First-principles data

Crystal; Space group; Theory; Result
NpNbO₄; C2/c; r2SCAN; "minimum niobium–oxygen bond distance d_min 1.87 Å; minimum neptunium–oxygen bond distance d_min 2.40 Å"
NbFe2Ru; F-43m; r2SCAN; "nearest-neighbour Fe–Fe distance 2.62 Å; minimum iron–ruthenium bond distance d_min 2.62 Å; minimum niobium–iron bond distance d_min 2.62 Å"
CoRuZnGa; I4̄m2; r2SCAN; "minimum cobalt–gallium bond distance d_min 2.58 Å; minimum cobalt–zinc bond distance d_min 2.58 Å; minimum ruthenium–zinc bond distance d_min 2.58 Å"
LiSm₂FeO₆; R3̄; r2SCAN+U; "minimum iron–oxygen bond distance d_min 1.84 Å; minimum lithium–oxygen bond distance d_min 2.00 Å; minimum samarium–oxygen bond distance d_min 2.32 Å"
β-quartz GeO₂; P6₂22; r2SCAN; minimum germanium–oxygen bond distance d_min 1.73 Å
NaAgPbBr₄; Imma; r2SCAN+rVV10; "minimum silver–bromine bond distance d_min 2.63 Å; minimum sodium–bromine bond distance d_min 2.91 Å; minimum lead–bromine bond distance d_min 3.00 Å"
Y2ZrCo9; R-3m; r2SCAN; "nearest-neighbour Co–Co distance 2.36 Å; minimum zirconium–cobalt bond distance d_min 2.84 Å; minimum yttrium–cobalt bond distance d_min 2.88 Å"
Sr₃Pt₃Si; C2/m; r2SCAN; "minimum platinum–silicon bond distance d_min 2.38 Å; nearest-neighbour Pt–Pt distance 2.76 Å; minimum strontium–platinum bond distance d_min 3.06 Å"
TiMnRh₄Zn₂; P4/mmm; r2SCAN; "minimum manganese–rhodium bond distance d_min 2.61 Å; minimum rhodium–zinc bond distance d_min 2.61 Å; minimum titanium–rhodium bond distance d_min 2.61 Å"
Ba₂CaBiO₅; Cmc2₁; r2SCAN; "minimum bismuth–oxygen bond distance d_min 2.08 Å; minimum calcium–oxygen bond distance d_min 2.32 Å; minimum barium–oxygen bond distance d_min 2.50 Å"
ZnV3(P2O7)2; P21/c; r2SCAN+U; "minimum phosphorus–oxygen bond distance d_min 1.49 Å; minimum vanadium–oxygen bond distance d_min 2.09 Å; minimum zinc–oxygen bond distance d_min 2.12 Å"
PuHICl; R3m; r2SCAN+rVV10; "minimum plutonium–hydrogen bond distance d_min 2.30 Å; minimum plutonium–chlorine bond distance d_min 2.85 Å; minimum hydrogen–iodine bond distance d_min 3.13 Å"
CaNiO₃; P6₃/mmc; r2SCAN+U; "minimum nickel–oxygen bond distance d_min 1.85 Å; minimum calcium–oxygen bond distance d_min 2.58 Å"
FrLiPbO₃; P2₁/m; r2SCAN; "minimum lithium–oxygen bond distance d_min 1.93 Å; minimum lead–oxygen bond distance d_min 2.09 Å; minimum francium–oxygen bond distance d_min 3.20 Å"
ordered Ba₀.₅Ca₁.₅Ni; C2/m; r2SCAN+rVV10; "nearest-neighbour Ni–Ni distance 2.29 Å; minimum calcium–nickel bond distance d_min 2.79 Å; minimum barium–nickel bond distance d_min 3.09 Å"
LaAlS₃; Pna2₁; r2SCAN; "minimum aluminum–sulfur bond distance d_min 2.18 Å; minimum lanthanum–sulfur bond distance d_min 2.82 Å"
Cr₂MnPt₉; P4/mmm; r2SCAN; "minimum chromium–platinum bond distance d_min 2.75 Å; nearest-neighbour Pt–Pt distance 2.75 Å; minimum manganese–platinum bond distance d_min 2.76 Å"
C₂H₈ClNS; P2₁/c; r2SCAN+rVV10; "minimum hydrogen–nitrogen bond distance d_min 1.03 Å; minimum carbon–hydrogen bond distance d_min 1.09 Å; minimum hydrogen–sulfur bond distance d_min 1.36 Å; minimum hydrogen–chlorine bond distance d_min 2.09 Å"
Ti₆PdSe₂; P6̄2m; r2SCAN; "minimum titanium–palladium bond distance d_min 2.51 Å; minimum titanium–selenium bond distance d_min 2.61 Å"
Fr₂CuMoCl₆; Fm3̄m; r2SCAN+U+rVV10; "minimum molybdenum–chlorine bond distance d_min 2.51 Å; minimum copper–chlorine bond distance d_min 2.56 Å; minimum francium–chlorine bond distance d_min 3.58 Å"
YMgCo₂Ni₂; Imm2; r2SCAN; "nearest-neighbour Co–Co distance 2.40 Å; minimum cobalt–nickel bond distance d_min 2.48 Å; minimum magnesium–nickel bond distance d_min 2.86 Å; minimum yttrium–nickel bond distance d_min 2.87 Å"
La₂YIn; P4/mmm; r2SCAN; "nearest-neighbour La–La distance 3.46 Å; minimum yttrium–indium bond distance d_min 3.46 Å"
Mg₃Zn₆Ga₅; Pmmn; r2SCAN; "nearest-neighbour Zn–Zn distance 2.49 Å; minimum zinc–gallium bond distance d_min 2.51 Å; minimum magnesium–zinc bond distance d_min 2.83 Å; minimum magnesium–gallium bond distance d_min 2.93 Å"
Zr8FeIr3; C222; r2SCAN; "minimum zirconium–iron bond distance d_min 2.75 Å; minimum zirconium–iridium bond distance d_min 2.77 Å"
ordered Rb₀.₈K₀.₂F; I4/m; r2SCAN; "minimum potassium–fluorine bond distance d_min 2.69 Å; minimum rubidium–fluorine bond distance d_min 2.77 Å"
Na2(NH3)2B12H12; P-3m1; r2SCAN+rVV10; "minimum nitrogen–hydrogen bond distance d_min 1.02 Å; minimum boron–hydrogen bond distance d_min 1.19 Å; minimum sodium–hydrogen bond distance d_min 2.36 Å"
Sc₂Fe₂Co₁₅; R3̄m; r2SCAN; "nearest-neighbour Co–Co distance 2.34 Å; nearest-neighbour Fe–Fe distance 2.38 Å; minimum scandium–cobalt bond distance d_min 2.84 Å"
ZnP₄O₁₁; P1̄; r2SCAN; "minimum phosphorus–oxygen bond distance d_min 1.45 Å; minimum zinc–oxygen bond distance d_min 1.99 Å"
TaCoRuIn; F4̄3m; r2SCAN; "minimum cobalt–indium bond distance d_min 2.71 Å; minimum tantalum–cobalt bond distance d_min 2.71 Å; minimum tantalum–ruthenium bond distance d_min 2.71 Å"
Ba₂AmTaO₆; R3̄; r2SCAN; "minimum tantalum–oxygen bond distance d_min 2.00 Å; minimum americium–oxygen bond distance d_min 2.33 Å; minimum barium–oxygen bond distance d_min 2.75 Å"
C14H22N8O12; P-1; r2SCAN+rVV10; "minimum hydrogen–nitrogen bond distance d_min 1.05 Å; minimum carbon–hydrogen bond distance d_min 1.08 Å; minimum oxygen–nitrogen bond distance d_min 1.23 Å; nearest-neighbour C–C distance 1.38 Å"
Sr2UNpN6; C2/m; r2SCAN; "minimum neptunium–nitrogen bond distance d_min 1.92 Å; minimum uranium–nitrogen bond distance d_min 2.06 Å; minimum strontium–nitrogen bond distance d_min 2.70 Å"